{"formula": "Al2 Cu1 Pt2", "sg": "No. 127", "case": "neutral Al vacancy, 30-atom cell, μ_i = μ_i(pure element)", "xc": "PET-OMAD-S (machine-learned potential)", "formation energy E_f [eV]": 2.30}
{"formula": "Ge3 Se1 Sn2 Te4", "sg": "No. 8", "case": "neutral Te on the Ge site (site 2 of 3), 30-atom cell, μ_i = μ_i(pure element)", "xc": "r²SCAN+SOC", "remark": "doubtful: it includes the strain energy of another functional's geometry", "formation energy E_f [eV]": 1.18}
{"formula": "Ag2HgSnTe4", "sg": "I-42m", "case": "neutral Te vacancy, 32-atom cell, from the pure elements", "xc": "optB88-vdW", "remark": "doubtful: it includes the strain energy of another functional's geometry", "formation energy E_f [eV]": 1.06}
{"formula": "Ti3Ga", "sg": "Pm-3n", "case": "neutral H interstitial, 32-atom cell, Ga-rich", "xc": "PET-MAD-S 1.6 (machine-learned potential)", "formation energy E_f [eV]": -0.61}
{"formula": "Al7 As7 In1 P1", "sg": "No. 8", "case": "neutral As vacancy (site 4 of 5), 32-atom cell, μ_i = μ_i(pure element)", "xc": "SevenNet-l3i5 (machine-learned potential)", "formation energy E_f [eV]": 3.73}
{"formula": "Ga1 Hf1 Mg1 Rh1", "sg": "No. 216", "case": "neutral Ga vacancy, 32-atom cell, μ_i = μ_i(pure element)", "xc": "HSE", "remark": "doubtful: it includes the strain energy of another functional's geometry", "formation energy E_f [eV]": 1.08}
{"formula": "Al1 Ga5 Sb6", "sg": "No. 25", "case": "neutral Sb vacancy (site 1 of 4), 24-atom cell, μ_i = μ_i(pure element)", "xc": "r²SCAN+D4", "remark": "doubtful: it includes the strain energy of another functional's geometry", "formation energy E_f [eV]": 3.36}
{"formula": "Hf3 S4 Se4 Zr1", "sg": "No. 10", "case": "neutral Se vacancy (next to 1 Hf and 2 Zr), 24-atom cell, μ_i = μ_i(pure element)", "xc": "TM", "remark": "doubtful: it includes the strain energy of another functional's geometry", "formation energy E_f [eV]": 3.64}
{"formula": "C1 Pt1 Sc3", "sg": "No. 74", "case": "neutral C vacancy, 30-atom cell, μ_i = μ_i(pure element)", "xc": "r²SCAN+D3(BJ)", "formation energy E_f [eV]": 1.36}
{"formula": "Hg1 Pd5 Se1", "sg": "No. 123", "case": "neutral Hg vacancy, 28-atom cell, μ_i = μ_i(pure element)", "xc": "r²SCAN-L", "remark": "doubtful: it includes the strain energy of another functional's geometry", "formation energy E_f [eV]": 1.75}
{"formula": "In8 P7 Sb1", "sg": "No. 160", "case": "neutral In vacancy (site 7 of 8), 48-atom cell, μ_i = μ_i(pure element)", "xc": "r²SCAN", "formation energy E_f [eV]": 1.61}
{"formula": "C1 Ge1", "sg": "No. 10", "case": "neutral Ge vacancy (site 2 of 2), 32-atom supercell, Ge-rich conditions", "xc": "MACE-MPA-0+D3(BJ) (machine-learned potential)", "remark": "doubtful: the cell, or its vacuum, may be too small for this result", "formation energy E_f [eV]": 2.10}
{"formula": "Cu1 Ga2 Ti6", "sg": "No. 189", "case": "neutral Ti vacancy (13-fold site), 27-atom cell, μ_i = μ_i(pure element)", "xc": "HSE", "remark": "doubtful: it includes the strain energy of another functional's geometry", "formation energy E_f [eV]": 2.82}
{"formula": "Al1 As4 Ga3", "sg": "No. 25", "case": "neutral As on the Al site, 32-atom cell, μ_i = μ_i(pure element)", "xc": "GGA-PBEsol", "formation energy E_f [eV]": 2.29}
{"formula": "Ir5 Rh3", "sg": "No. 65", "case": "neutral Ir vacancy (site 3 of 3), 32-atom supercell, Ir-rich conditions", "xc": "r²SCAN+SOC", "remark": "doubtful: it includes the strain energy of another functional's geometry", "formation energy E_f [eV]": 1.64}
{"formula": "Ge11 Si1", "sg": "No. 146", "case": "neutral Ge vacancy (site 3 of 7), 48-atom supercell, Si-rich conditions", "xc": "HSE", "remark": "doubtful: it includes the strain energy of another functional's geometry", "formation energy E_f [eV]": 3.37}